Fe4ZrP2(100) in #136 (P-terminated, with Fe beneath) was studied in r2SCAN meta-GGA, where its surface energy equals 1.98 J/m2.

YPS(100) in #62 (P-terminated, with YS beneath) was studied in r2SCAN meta-GGA, where its surface energy equals 0.81 J/m2.

GaRh2Nb2Sb(001) in #122 (terminated by a half layer of Rh, with Nb2GaSb beneath) was studied in r2SCAN meta-GGA, where its surface energy equals 2.29 J/m2.

Within r2SCAN meta-GGA, Sr3Ge2B6O16(010) in #2 (Sr-terminated, with O beneath) is found to have a surface energy of 0.82 J/m2.

The (001) surface of Sc4O in Cmce (ending in half a plane of O over Sc) was studied in r2SCAN meta-GGA, where its surface energy equals 1.36 J/m2.

Within r2SCAN meta-GGA, FeB-type PtNd(100) (Nd-terminated, with Pt beneath) is found to have a surface energy of 1.29 J/m2.

The (10-11) surface of Ti2GaC MAX phase in P63/mmc (ending in half a plane of C over Ga) was studied in r2SCAN meta-GGA, where its surface energy equals 2.28 J/m2.

Within r2SCAN meta-GGA, AuPt4U(100) in #216 (terminated by a half layer of Au, with 2 Pt beneath) is found to have a surface energy of 1.77 J/m2.

Within r2SCAN meta-GGA, NbTi3N4(110) in #221 (terminated by a half layer of Ti2N2, with TiNbN2 beneath) is found to have a surface energy of 2.18 J/m2.

indium(III) arsenide(100) (terminated by a half layer of In, with As beneath) was studied in r²SCAN+rVV10, where its surface energy equals 0.86 J/m2. As measured, InAs (F-43m) has a surface energy of 0.43 J/m² (single crystal, (110) face, indentation).

Within r2SCAN meta-GGA, the (001) surface of Fe2AuAl3 in P4/mmm (ending in half a plane of Au over Al) is found to have a surface energy of 1.15 J/m2.

Al6Re(110) in #63 (Al-terminated, with 2 Al beneath) was studied in r2SCAN meta-GGA, where its surface energy equals 1.39 J/m2.